Computed values

Mg7Mn5V4O16 (P-4m2); r2SCAN+U; shear modulus 101 GPa; Young's modulus 252 GPa
GdO (P-3m1); r2SCAN; density 7.27 g/cm³; cohesive energy 6.46 eV/atom
monoclinic HfNi4As4 (P21/m); r2SCAN+rVV10; density 9.05 g/cm³; energy above competing phases 118 meV/atom; cohesive energy 4.69 eV/atom; states at Fermi level 0.46 per eV per atom
monoclinic Ta4Mn5CoAl2(110) surface (C2/m); r2SCAN; surface energy 2.6 J/m²
monoclinic CoMnO3(OH) (Pm), (010)-oriented surface; r2SCAN+rVV10; surface energy 2.0 J/m²
Fe3Ni2Si3 (P63/mcm), double counting: fixed, bands: r2scan, kelvin: 600; r2SCAN+DMFT at 600 K with a fixed double counting, paramagnetic; paramagnet's gap by DMFT 0.0 eV; paramagnet's largest lasting local moment along one axis by DMFT 0.67 μB; largest instantaneous local moment along one axis by DMFT 1.84 μB
orthorhombic Y2FeNi2 (Cmce); r2SCAN; formation energy -0.3 eV per atom
triclinic Ca2GaSnN3 (P-1); r2SCAN; volume 15 Å³ per atom